Computed values

Calculations on AgAu (Pmma, no. 51) with HSEsol yield a volume of 16.9 Å³ per atom.